compound  space group  system  functional  remark  result  measured
Ba2GeP2  P21/c  Cu replacing Ge (Cu_Ge), substitution level 1/8  r2SCAN  -  calculated max. energy gap near E_F 0.594 eV; calculated HOMO-LUMO gap 0.000 eV  -
Pd2GeSi  P4mm  Ag replacing Pd (Ag_Pd) (10-fold site), substitution level 1/16  AM05  doubtful: it includes the strain energy of another functional's geometry  substitutional energy 1.77 eV  -
fergusonite YNbO4  C2/c  Hf substituting for Y, 1 in 8  MACE-MPA-0+D3(BJ) (machine-learned potential)  -  substitutional energy 0.28 eV  -
Sc4N2O3  C2/m  -  r2SCAN  -  average electron effective mass 1.19 m_0  -
Ni3AuC  Pm-3m  -  vdW-DF-cx  -  density of states within about 0.4 eV of the Fermi energy 0.885 states/eV per atom  -
In2Ga2Se3Te  Pm  sheet, 3 layers  r2SCAN+D3(BJ)-ATM  doubtful  VBM depth below vacuum 5.85 eV  -
Y5CuIn4  P4/mmm  (110) surface, 9.9 Å film  PET-OMat-S (machine-learned potential)  -  surface energy γ 0.86 J/m2  -
rocksalt SnSe  -  Cu replacing Sn (Cu_Sn), substitution level 1/16  SevenNet-l3i5 (machine-learned potential)  -  substitutional energy 0.50 eV  -
Pb2SSe  Pm  neutral Pb vacancy (site 1 of 6), 24-atom cell, from the pure elements  r2SCAN  doubtful  defect formation enthalpy ΔH_f 2.53 eV  -
Nb2AlC MAX phase  -  -  TM  -  density of states within about 0.4 eV of the Fermi energy 0.357 states/eV per atom  -
Ti7MoCN3  Cm  neutral Ti vacancy defect (Vac_Ti) (site 6 of 7), supercell size: 36 atoms  HSE06  -  density of states within about 0.4 eV of the Fermi energy 0.372 states/eV per atom  -
PbS2  Pnnm  (001) facet, t_film = 10.9 Å  MS2  doubtful: it includes the strain energy of another functional's geometry  surface energy γ 0.32 J/m2  -
Ti2PtPdGe2  Pm  neutral Ge vacancy defect (Vac_Ge) (site 7 of 8), supercell size: 48 atoms  r2SCAN  -  average outward relaxation of the first-neighbor shell around the defect 0.023 Å; largest host-atom relaxation distance 0.047 Å  -
RuNiSi  Pnma  (001) facet, t_film = 10.4 Å  HSE06  -  calculated bandgap 0.00 eV  -
ilmenite CdSnO3  R-3  -  HSE06  -  calculated max. energy gap near E_F 2.841 eV; calculated HOMO-LUMO gap 2.841 eV  band gap 3.07 eV (ilmenite)
Co2PtNi3  Amm2  (010) surface, 3.9 Å film  optPBE-vdW  -  net magnetization 1.09 Bohr magnetons per atom  -
Pt3NiAl5  P3m1  Pb replacing Al (Pb_Al) (site 4 of 5), substitution level 1/20  HSE06  doubtful: it includes the strain energy of another functional's geometry  substitutional energy 1.66 eV  -
KNaOsCl6  P312  Ag replacing Na (Ag_Na), substitution level 1/6  r2SCAN  -  net spin magnetization integrated over the cell 12 μB; maximum spin magnetic moment on a single atom 1.340 μB  -
1T-VS2  P-3m1  -  SCAN+rVV10  -  density of states within about 0.4 eV of the Fermi energy 0.584 states/eV per atom; spin polarization ratio near the Fermi energy 65.47 %; maximum spin magnetic moment on a single atom 1.160 μB  -
ScHfZr2  Pnma  Ti replacing Zr (Ti_Zr) (site 2 of 2), substitution level 1/16  r2SCAN+rVV10+SOC  -  density of states within about 0.4 eV of the Fermi energy 0.941 states/eV per atom  -
Ti4Ni4Ge3Si  Pm  -  r2SCAN  -  density of states within about 0.4 eV of the Fermi energy 0.486 states/eV per atom  -
MgCd3Se4  P3m1  neutral Mg vacancy defect (Vac_Mg), vs. pure elements, 32 atoms/cell  PBEsol  doubtful  defect formation enthalpy ΔH_f 4.86 eV  -
Ca5Y3S8  R-3m  neutral N in an interstitial position (N_i), supercell size: 32 atoms  r2SCAN  -  density of states within about 0.4 eV of the Fermi energy 0.182 states/eV per atom  -
ScNi4Cu  F-43m  neutral antisite Cu on the Sc sublattice (Cu_Sc), vs. pure elements, 24 atoms/cell  PBEsol  -  defect formation enthalpy ΔH_f 3.21 eV  -